First-principles data

Ni1 Pd2 Zn5 [I4/mmm, tetragonal] was studied in r2SCAN meta-GGA, where its unscreened plasma energy of free electrons equals 7.14 eV, its least unscreened plasma energy over polarisations equals 6.64 eV, its lowest plasmon equals 12.57 eV, its plasmonic quality −ε1/ε2 at 633 nm equals 0.53, its sunlight absorbed by an opaque piece equals 29 % and its daylight through a 10 nm film equals 33 %. Within r2SCAN meta-GGA, Cu1 Ir2 Mg5 [Pbam, orthorhombic] is found to have a unscreened plasma energy of free electrons of 3.78 eV, a least unscreened plasma energy over polarisations of 3.42 eV, a lowest plasmon of 14.93 eV, a plasmonic quality −ε1/ε2 at 633 nm of 0.56, a sunlight absorbed by an opaque piece of 32 % and a daylight through a 10 nm film of 30 %. SrAu6Bi2 [Immm] was studied in r2SCAN meta-GGA, where its unscreened plasma energy of free electrons equals 4.24 eV, its least unscreened plasma energy over polarisations equals 3.57 eV, its lowest plasmon equals 10.93 eV, its plasmonic quality −ε1/ε2 at 633 nm equals 0.20, its sunlight absorbed by an opaque piece equals 39 % and its daylight through a 10 nm film equals 22 %. Within r2SCAN meta-GGA, Ge2 Ni4 Sr1 [I4/mcm, tetragonal] is found to have a unscreened plasma energy of free electrons of 3.71 eV, a least unscreened plasma energy over polarisations of 3.23 eV, a lowest plasmon of 15.00 eV, a plasmonic quality −ε1/ε2 at 633 nm of 0.40, a sunlight absorbed by an opaque piece of 44 % and a daylight through a 10 nm film of 44 %. Within r²SCAN+rVV10, La5 Sc1 Se6 [C2/m, monoclinic] is found to have a unscreened plasma energy of free electrons of 4.55 eV, a least unscreened plasma energy over polarisations of 4.42 eV, a lowest plasmon of 11.45 eV, a plasmonic quality −ε1/ε2 at 633 nm of 0.61, a sunlight absorbed by an opaque piece of 44 % and a daylight through a 10 nm film of 73 %. Au5 In1 [R32, rhombohedral] was studied in r2SCAN meta-GGA, where its unscreened plasma energy of free electrons equals 7.73 eV, its least unscreened plasma energy over polarisations equals 7.58 eV, its plasmonic quality −ε1/ε2 at 633 nm equals 2.4, its sunlight absorbed by an opaque piece equals 21 %, its daylight through a 10 nm film equals 43 % and its width of hyperbolic range equals 0.00 eV. Within r2SCAN meta-GGA, Cu1 Rh1 Zr4 [Cmmm, orthorhombic] is found to have a unscreened plasma energy of free electrons of 3.54 eV, a least unscreened plasma energy over polarisations of 3.28 eV, a lowest plasmon of 14.93 eV, a plasmonic quality −ε1/ε2 at 633 nm of 0.17, a sunlight absorbed by an opaque piece of 37 % and a daylight through a 10 nm film of 18 %. As2 Pd6 Sr1 [P4/mmm, tetragonal] was studied in r2SCAN meta-GGA, where its unscreened plasma energy of free electrons equals 4.05 eV, its least unscreened plasma energy over polarisations equals 3.97 eV, its plasmonic quality −ε1/ε2 at 633 nm equals 0.31, its sunlight absorbed by an opaque piece equals 38 %, its daylight through a 10 nm film equals 28 % and its width of hyperbolic range equals 0.00 eV. SrPd4CuSn2 [R-3m] was studied in r2SCAN meta-GGA, where its unscreened plasma energy of free electrons equals 5.56 eV, its least unscreened plasma energy over polarisations equals 3.64 eV, its lowest plasmon equals 11.68 eV, its plasmonic quality −ε1/ε2 at 633 nm equals 0.57, its sunlight absorbed by an opaque piece equals 34 % and its daylight through a 10 nm film equals 41 %. P2 Pd2 Sr1 [I4/mmm, tetragonal] was studied in r2SCAN meta-GGA, where its unscreened plasma energy of free electrons equals 4.95 eV, its least unscreened plasma energy over polarisations equals 4.39 eV, its lowest plasmon equals 14.69 eV, its sunlight absorbed by an opaque piece equals 51 %, its daylight through a 10 nm film equals 41 % and its width of hyperbolic range equals 0.05 eV. Within r2SCAN meta-GGA, Mg15Ag [P-6m2] is found to have a unscreened plasma energy of free electrons of 6.00 eV, a least unscreened plasma energy over polarisations of 5.89 eV, a lowest plasmon of 10.76 eV, a plasmonic quality −ε1/ε2 at 633 nm of 3.3, a sunlight absorbed by an opaque piece of 12 % and a daylight through a 10 nm film of 23 %. Ga1 Ir1 Zr2 [P21/m, monoclinic] was studied in r2SCAN meta-GGA, where its unscreened plasma energy of free electrons equals 2.75 eV, its least unscreened plasma energy over polarisations equals 2.17 eV, its sunlight absorbed by an opaque piece equals 46 %, its daylight through a 10 nm film equals 24 % and its mean interband ε2 from 800 to 2500 nm equals 34. BaAgIn2Sn [Imm2] was studied in r2SCAN meta-GGA, where its unscreened plasma energy of free electrons equals 3.83 eV, its least unscreened plasma energy over polarisations equals 2.93 eV, its lowest plasmon equals 10.81 eV, its sunlight absorbed by an opaque piece equals 44 %, its daylight through a 10 nm film equals 19 % and its width of hyperbolic range equals 0.00 eV. Mg1 P1 Zr1 [P4/nmm, tetragonal] was studied in r2SCAN meta-GGA, where its unscreened plasma energy of free electrons equals 3.46 eV, its least unscreened plasma energy over polarisations equals 0.59 eV, its lowest plasmon equals 16.99 eV, its sunlight absorbed by an opaque piece equals 60 %, its daylight through a 10 nm film equals 35 % and its width of hyperbolic range equals 0.59 eV. Within r2SCAN meta-GGA, Hf1 P3 Sc2 [C2/m, monoclinic] is found to have a unscreened plasma energy of free electrons of 4.70 eV, a least unscreened plasma energy over polarisations of 4.63 eV, a lowest plasmon of 18.46 eV, a sunlight absorbed by an opaque piece of 56 %, a daylight through a 10 nm film of 39 % and a width of hyperbolic range of 0.00 eV. Sr2Au3ZnSn4 [P-4m2] was studied in r2SCAN meta-GGA, where its unscreened plasma energy of free electrons equals 4.89 eV, its least unscreened plasma energy over polarisations equals 3.84 eV, its lowest plasmon equals 12.00 eV, its sunlight absorbed by an opaque piece equals 41 %, its daylight through a 10 nm film equals 27 % and its width of hyperbolic range equals 0.00 eV. Mn2 Ta1 V1 [Pmma, orthorhombic] was studied in r2SCAN meta-GGA, where its unscreened plasma energy of free electrons equals 4.40 eV, its least unscreened plasma energy over polarisations equals 3.87 eV, its lowest plasmon equals 21.46 eV, its sunlight absorbed by an opaque piece equals 43 %, its daylight through a 10 nm film equals 17 % and its width of hyperbolic range equals 0.00 eV. La7Al [Fm-3m] was studied in r2SCAN meta-GGA, where its unscreened plasma energy of free electrons equals 3.14 eV, its lowest plasmon equals 10.12 eV, its plasmonic quality −ε1/ε2 at 633 nm equals 0.73, its sunlight absorbed by an opaque piece equals 24 %, its daylight through a 10 nm film equals 18 % and its mean interband ε2 from 800 to 2500 nm equals 76. Ga1 La1 N1 Ni2 [Cmcm, orthorhombic] was studied in r2SCAN meta-GGA, where its unscreened plasma energy of free electrons equals 3.04 eV, its least unscreened plasma energy over polarisations equals 2.70 eV, its lowest plasmon equals 14.17 eV, its plasmonic quality −ε1/ε2 at 633 nm equals 0.26, its sunlight absorbed by an opaque piece equals 45 % and its daylight through a 10 nm film equals 31 %. Al8 Rh4 Y1 [I4/mmm, tetragonal] was studied in r2SCAN meta-GGA, where its unscreened plasma energy of free electrons equals 3.95 eV, its least unscreened plasma energy over polarisations equals 3.60 eV, its lowest plasmon equals 18.21 eV, its plasmonic quality −ε1/ε2 at 633 nm equals 0.85, its sunlight absorbed by an opaque piece equals 36 % and its daylight through a 10 nm film equals 43 %. Within r2SCAN meta-GGA, Pt6 Y1 Zr1 [P4/mmm, tetragonal] is found to have a unscreened plasma energy of free electrons of 3.97 eV, a lowest plasmon of 12.97 eV, a sunlight absorbed by an opaque piece of 45 %, a daylight through a 10 nm film of 11 %, a width of hyperbolic range of 0.00 eV and a mean interband ε2 from 800 to 2500 nm of 13. Co2 Pd1 Pt1 [Cmmm, orthorhombic] was studied in r2SCAN meta-GGA, where its unscreened plasma energy of free electrons equals 6.47 eV, its least unscreened plasma energy over polarisations equals 6.13 eV, its lowest plasmon equals 22.87 eV, its plasmonic quality −ε1/ε2 at 633 nm equals 0.39, its sunlight absorbed by an opaque piece equals 31 % and its daylight through a 10 nm film equals 17 %. In2 Pd2 Sr1 [C2/m, monoclinic] was studied in r2SCAN meta-GGA, where its unscreened plasma energy of free electrons equals 4.69 eV, its least unscreened plasma energy over polarisations equals 3.69 eV, its lowest plasmon equals 10.02 eV, its plasmonic quality −ε1/ε2 at 633 nm equals 0.90, its sunlight absorbed by an opaque piece equals 35 % and its daylight through a 10 nm film equals 40 %. Pt2ZnAl2 [P-3m1] was studied in r2SCAN meta-GGA, where its unscreened plasma energy of free electrons equals 6.61 eV, its least unscreened plasma energy over polarisations equals 5.48 eV, its lowest plasmon equals 17.42 eV, its plasmonic quality −ε1/ε2 at 633 nm equals 0.15, its sunlight absorbed by an opaque piece equals 38 % and its daylight through a 10 nm film equals 33 %. ordered Sr0.5Ca0.5Si2 [P-3m1, trigonal] was studied in r2SCAN meta-GGA, where its unscreened plasma energy of free electrons equals 2.98 eV, its least unscreened plasma energy over polarisations equals 2.42 eV, its lowest plasmon equals 13.98 eV, its interband onset equals 0.60 eV, its sunlight absorbed by an opaque piece equals 60 % and its daylight through a 10 nm film equals 29 %. Pa2 Si3 Zn1 [P-6m2, hexagonal] was studied in r2SCAN meta-GGA, where its unscreened plasma energy of free electrons equals 2.75 eV, its least unscreened plasma energy over polarisations equals 2.19 eV, its lowest plasmon equals 16.42 eV, its sunlight absorbed by an opaque piece equals 45 %, its daylight through a 10 nm film equals 25 % and its width of hyperbolic range equals 0.00 eV. Within r2SCAN meta-GGA, Cu5Au5Zn2 [C2/m] is found to have a unscreened plasma energy of free electrons of 7.24 eV, a least unscreened plasma energy over polarisations of 6.67 eV, a plasmonic quality −ε1/ε2 at 633 nm of 2.2, a sunlight absorbed by an opaque piece of 21 %, a daylight through a 10 nm film of 45 % and a width of hyperbolic range of 0.00 eV. Y6SiAs2Se3 [C2/m] was studied in r2SCAN meta-GGA, where its unscreened plasma energy of free electrons equals 4.12 eV, its least unscreened plasma energy over polarisations equals 3.93 eV, its lowest plasmon equals 16.56 eV, its sunlight absorbed by an opaque piece equals 62 %, its daylight through a 10 nm film equals 55 % and its width of hyperbolic range equals 0.00 eV. Ag1 Zn5 Zr6 [Immm, orthorhombic] was studied in r2SCAN meta-GGA, where its unscreened plasma energy of free electrons equals 2.62 eV, its least unscreened plasma energy over polarisations equals 2.32 eV, its lowest plasmon equals 14.61 eV, its sunlight absorbed by an opaque piece equals 45 %, its daylight through a 10 nm film equals 20 % and its width of hyperbolic range equals 0.00 eV. Within r2SCAN meta-GGA, Ni1 Sb1 Se1 [P213, cubic] is found to have a unscreened plasma energy of free electrons of 2.93 eV, a lowest plasmon of 19.34 eV, a sunlight absorbed by an opaque piece of 46 %, a daylight through a 10 nm film of 23 % and a mean interband ε2 from 800 to 2500 nm of 30. Ni2 Si1 Y5 [I4/mcm, tetragonal] was studied in r2SCAN meta-GGA, where its unscreened plasma energy of free electrons equals 2.05 eV, its least unscreened plasma energy over polarisations equals 1.99 eV, its lowest plasmon equals 13.51 eV, its plasmonic quality −ε1/ε2 at 633 nm equals 0.19, its sunlight absorbed by an opaque piece equals 43 % and its daylight through a 10 nm film equals 30 %. CaCu5-type YCu5 [P6/mmm, hexagonal] was studied in r2SCAN meta-GGA, where its unscreened plasma energy of free electrons equals 6.05 eV, its least unscreened plasma energy over polarisations equals 4.90 eV, its lowest plasmon equals 12.47 eV, its plasmonic quality −ε1/ε2 at 633 nm equals 0.87, its sunlight absorbed by an opaque piece equals 28 % and its daylight through a 10 nm film equals 38 %.